compound  space group  system  functional  result
InGa$_2$As$_2$Sb(100)  Imm2  4.2 Å film  HSE06  ionization energy 5.4 eV
Rb2SnTe5  Fmmm  Sb substituting for Te (6-fold site), 1 in 20  r2SCAN  net magnetic moment of the simulation cell (spin only) 1 μB; maximum site-projected spin moment 0.326 μB